Relaxed structures from a DFT study of an ordered monolayer of the silanetriol C11H24O3Si (O-H* + R-Si(OH)3 → O-Si(OH)2R* + H2O, R = undec-10-enyl) on 4H-SiC(0001), with one OH on each top Si atom

They can include metastable forms, forms that only their symmetry keeps from distorting, and reference structures, such as a clean host or a free molecule. Many lattices were held, and may come from another functional. Learned potentials proposed many of the starting structures, and made any amorphous part.

A slab (50 C, 58 H, 11 O and 30 Si atoms), relaxed in rev-vdW-DF2 with the first 21 atoms held:
149
Lattice="-7.9889 -7.6873 0 2.663 -4.6124 0 0 0 48" pbc="T T F"
H -5.326 -9.224 1
H -2.663 -7.687 1
H -5.326 -6.15 1
H 0 -6.149 1
H -2.663 -4.612 1
H 0 -3.075 1
H 0 0 1
C -5.326 -9.225 2.098
C -2.663 -7.687 2.098
C -5.326 -6.15 2.098
C 0 -6.15 2.098
C -2.663 -4.612 2.098
C 0 -3.075 2.098
C 0 0 2.098
Si -4.438 -10.762 2.729
Si -4.438 -7.687 2.729
Si -1.775 -6.15 2.729
Si -4.438 -4.612 2.729
Si 0.888 -4.612 2.729
Si -1.775 -3.075 2.729
Si 0.888 -1.538 2.729
C -4.437 -10.766 4.623
C -4.438 -7.69 4.621
C -1.773 -6.147 4.625
C -4.435 -4.612 4.625
C 0.886 -4.611 4.626
C -1.777 -3.073 4.629
C 0.884 -1.539 4.625
Si -5.328 -9.23 5.251
Si -2.661 -7.685 5.253
Si -5.323 -6.151 5.253
Si 0.001 -6.146 5.267
Si -2.66 -4.612 5.265
Si 2.661 -4.614 5.263
Si -0.003 -3.075 5.264
C -5.33 -9.232 7.135
C -2.661 -7.683 7.139
C -5.321 -6.15 7.14
C 0.002 -6.145 7.163
C -2.66 -4.612 7.162
C 2.66 -4.614 7.157
C -0.004 -3.076 7.157
Si -3.553 -9.22 7.761
Si -6.208 -7.693 7.77
Si -0.889 -7.683 7.79
Si -3.548 -6.153 7.79
Si -0.884 -4.608 7.815
Si 1.766 -3.076 7.798
Si -0.885 -1.542 7.811
C -3.555 -9.215 9.639
C -6.198 -7.69 9.658
C -0.891 -7.681 9.682
C -3.547 -6.156 9.709
C -0.885 -4.603 9.733
C 1.76 -3.072 9.702
C -0.882 -1.537 9.718
Si -5.338 -6.136 10.243
Si -5.322 -9.226 10.289
Si -7.968 -7.674 10.286
Si -2.661 -7.705 10.313
Si 0 -6.147 10.331
Si -2.666 -4.603 10.298
Si -0.003 -3.067 10.391
O -5.264 -9.404 11.935
O -7.741 -7.61 11.905
O -5.395 -5.985 11.919
O -2.625 -7.817 11.956
O -0.042 -6.117 11.993
O -2.701 -4.541 11.978
O -0.074 -3.103 12.04
H -3.648 -10.287 12.17
H -3.626 -4.627 12.304
H 0.131 -6.991 12.403
H -5.098 -8.691 12.627
H 2.315 -4.039 12.557
H -4.961 -6.889 13.145
H -7.329 -8.547 13.212
H -1.936 -5.694 13.27
Si -2.92 -7.665 13.588
O -4.572 -7.607 13.729
Si 0.216 -2.969 13.676
O 1.681 -3.694 13.938
O -2.152 -6.29 14.026
O 0.405 -1.375 14.024
H 1.807 -4.593 14.325
H -4.186 -4.97 14.428
H -3.857 -10.596 14.496
H -1.964 -3.941 14.484
C -2.389 -8.992 14.776
C -1.018 -3.595 14.928
H -0.144 -5.559 15.241
C -3.5 -9.923 15.295
H -1.276 -2.704 15.532
H -4.386 -9.329 15.584
H -1.99 -8.405 15.628
C -0.44 -4.687 15.85
H -6.902 -7.885 16.052
H -4.741 -6.645 16.228
H 0.481 -4.313 16.341
H -2.393 -5.382 16.442
C -5.697 -6.149 16.485
C -6.705 -7.216 16.909
H -0.728 -7.204 16.909
C -1.422 -5.161 16.921
H -5.01 -11.348 17.164
H -5.479 -5.476 17.338
H -1.606 -4.345 17.646
H 0.671 -2.155 17.598
C -0.934 -6.412 17.654
H -5.218 -8.468 17.849
C -6.215 -8.047 18.094
H 0.039 -6.207 18.145
H -2.913 -7.091 18.197
C 0.836 -1.502 18.48
H -4.027 -4.411 18.588
C -1.931 -6.935 18.687
H -0.159 -1.091 18.745
H -6.059 -7.39 18.973
H 0.263 -4.14 19.201
H -5.63 -10.446 19.359
C -1.494 -8.239 19.357
H -2.099 -6.161 19.46
C -6.615 -10.023 19.643
H -3.156 -3.495 19.816
H -3.477 -8.859 19.969
C 0.445 -3.472 20.065
C -2.476 -8.723 20.424
H -4.636 -6.219 20.356
H -0.542 -3.064 20.355
H -6.423 -9.36 20.509
H 0.023 -6.222 20.801
H 2.015 -4.657 20.948
C -4.711 -5.41 21.106
H -2.602 -7.932 21.188
C 1.007 -4.295 21.235
H -3.694 -5.289 21.527
C 0.143 -5.466 21.587
H -4.035 -10.555 21.819
H 1.14 -3.643 22.118
C -5.676 -5.834 22.223
C -0.498 -5.635 22.747
H -7.076 -8.189 22.762
C -5.262 -7.096 22.917
H -1.126 -6.511 22.931
H -3.059 -9.623 22.964
C -6.038 -8.167 23.107
H -4.227 -7.117 23.287
H -5.671 -9.057 23.623
H -0.419 -4.9 23.554
